Simulation summary

With HSE, we obtain for the CuTiGeSi(101) surface (P4/nmm, no. 129) (10.0-Å-thick slab) (remark: doubtful: it includes the strain energy of another functional's geometry) a surface energy of 1.96 J/m².
Calculations on a (010) slab of Fe₃B (triiron boride) (Pnma, no. 62) (13.0-Å-thick slab) with r²SCAN (remark: doubtful) yield a surface energy of 2.98 J/m².
With LDA, we obtain for the AlIr₂Mo(110) surface (P4/mmm, no. 123) (8.0-Å-thick slab) (remark: doubtful: it includes the strain energy of another functional's geometry) a surface energy of 3.18 J/m².
With HSE, we obtain for the Pd₂ZrHf₃(110) surface (P4mm, no. 99) (9.3-Å-thick slab) (remark: doubtful: it includes the strain energy of another functional's geometry) a surface energy of 1.89 J/m².
Calculations on the (010) surface of In3GaPAs3 (Cm) (8.4 Å film) with PET-OMat-S (machine-learned potential) yield a surface energy of 0.47 J/m².
Calculations on the Al₃In₂RhY₃(10-10) surface (P-62m, no. 189) (6.2-Å-thick slab) with GGA-PBEsol yield a surface energy of 1.30 J/m².
With HISS, we obtain for the (11-20) surface of Ba2CaBiO6 (R-3) (12.3 Å film) (remark: doubtful: it includes the strain energy of another functional's geometry) a surface energy of 0.80 J/m².
Calculations on the SnInTi₄C₂(11-20) surface (P-6m2, no. 187) (6.2-Å-thick slab) with r2SCAN+SOC (remark: doubtful: it includes the strain energy of another functional's geometry) yield a surface energy of 2.23 J/m².
With r²SCAN, we obtain for the Zn₄Ag₃Pt(110) surface (P4/mmm, no. 123) (4.1-Å-thick slab) a surface energy of 1.09 J/m².
Calculations on the zircon lutetium vanadate(100) surface (7.0-Å-thick slab) with r2SCAN+D3(BJ)-ATM (remark: doubtful: it includes the strain energy of another functional's geometry) yield a surface energy of 0.78 J/m².
Calculations on a (110) slab of Co₂Si (dicobalt silicide) (Pnma, no. 62) (8.8-Å-thick slab) with r²SCAN yield a surface energy of 2.46 J/m².
With GGA-PBEsol, we obtain for the (110) surface of Mg3Au4Zn (P4/mmm) (6.9 Å film) a surface energy of 0.93 J/m².
Calculations on the (100) surface of Sr5SSe4 (I4/mmm) (8.7 Å film) with r2SCAN+SOC yield a surface energy of 0.81 J/m².
With GGA-PBEsol, we obtain for the GaRuMg₂(10-10) surface (P6₃/mmc, no. 194) (14.9-Å-thick slab) a surface energy of 1.66 J/m².
Calculations on the WNbTa₂C₄(110) surface (P4mm, no. 99) (4.4-Å-thick slab) with r²SCAN yield a surface energy of 1.60 J/m².
With r²SCAN, we obtain for the Au₃V₂(110) surface (P4/nmm, no. 129) (9.3-Å-thick slab) (remark: not the ground state; doubtful) a surface energy of 1.11 J/m².
Calculations on the Sn₂BaTe₃(110) surface (Pmc2₁, no. 26) (12.3-Å-thick slab) with BEEF-vdW (remark: doubtful: it includes the strain energy of another functional's geometry) yield a surface energy of 0.36 J/m².
Calculations on the AlZr₂N(11-20) surface (R-3m, no. 166) (4.8-Å-thick slab) with optPBE-vdW (remark: doubtful: it includes the strain energy of another functional's geometry) yield a surface energy of 1.87 J/m².
Calculations on the HgTlLiTe₂(110) surface (C2/m, no. 12) (8.6-Å-thick slab) with rev-vdW-DF2 (remark: doubtful: it includes the strain energy of another functional's geometry) yield a surface energy of 0.34 J/m².
With SevenNet-0 (machine-learned potential), we obtain for the beta-silver gallate(100) surface (10.9-Å-thick slab) a surface energy of 0.71 J/m².
With GGA-PBEsol, we obtain for the cubic zinc dioxide(110) surface (8.6-Å-thick slab) a surface energy of 1.36 J/m².
Calculations on the Al₄Ag(101) surface (I4/mmm, no. 139) (11.4-Å-thick slab) with EAM (force field) yield a surface energy of 1.07 J/m².
Calculations on the (110) surface of Ba2Ir3O8 (C2/m) (5.6 Å film) with r²SCAN yield a surface energy of 0.74 J/m².
Calculations on the GaCo₂V(110) surface (Fm-3m, no. 225) (4.0-Å-thick slab) with GGA-PBEsol yield a surface energy of 2.20 J/m².
With PET-OMat-S (machine-learned potential), we obtain for the In₄Ca₉(101) surface (I4/m, no. 87) (9.8-Å-thick slab) a surface energy of 0.47 J/m².
With PET-OMat-S (machine-learned potential), we obtain for the CuNi₂Co(11-20) surface (R-3m, no. 166) (6.2-Å-thick slab) a surface energy of 2.27 J/m².
With PET-MAD-S 1.6 (machine-learned potential), we obtain for the GaAgCa₂N(001) surface (P2₁/m, no. 11) (7.4-Å-thick slab) a surface energy of 0.56 J/m².
Calculations on the MoTiN(110) surface (I4₁md, no. 109) (7.4-Å-thick slab) with LDA (remark: doubtful: it includes the strain energy of another functional's geometry) yield a surface energy of 3.11 J/m².
Calculations on the (100) surface of Tb2Co2Al (Immm) (6.0 Å film) with PET-OMat-S (machine-learned potential) yield a surface energy of 1.32 J/m².
Calculations on the ZnBeGe₂As₄(100) surface (I-4, no. 82) (8.3-Å-thick slab) with r²SCAN yield a surface energy of 1.08 J/m².
With MACE-MPA-0 (machine-learned potential), we obtain for the Ni₅Si(001) surface (Pmmn, no. 59) (9.8-Å-thick slab) a surface energy of 2.85 J/m².
With r²SCAN, we obtain for a (010) slab of HfGeO₄ (hafnium germanate) (P2₁2₁2, no. 18) (10.0-Å-thick slab) a surface energy of 1.38 J/m².